- hexagonal Ta₄SnC₂As [P-6m2, #187]: DFT (PBEsol) resistivity at 300 K 23.2 μΩ cm
- orthorhombic TiAl₂ [Cmmm, #65]: r2SCAN meta-GGA resistivity at 300 K 16.1 μΩ cm
- Ti2ZrZn3 [P4/mmm], on the lattice of Ti2NbZn3: r2SCAN meta-GGA (remark: doubtful) resistivity at 300 K 22.7 μΩ cm
- cubic RuRhAl₂ [Fm-3m, #225]: r2SCAN meta-GGA resistivity at 300 K 2.7 μΩ cm
- cubic W₃V [Fm-3m, #225]: DFT (PBEsol) (remark: doubtful: two programs disagree under PBEsol) resistivity at 300 K 4.1 μΩ cm
- rhombohedral CaNi₂Si [R-3m, #166]: DFT (PBEsol) resistivity at 300 K 9.5 μΩ cm
- hexagonal CaZnAl [P-62m, #189]: DFT (PBEsol) resistivity at 300 K 19.8 μΩ cm
- tetragonal TaW₂Ti₂ [I4/mmm, #139], at the lattice parameters of TaW₂Mo₂: DFT (PBEsol) resistivity at 300 K 34.5 μΩ cm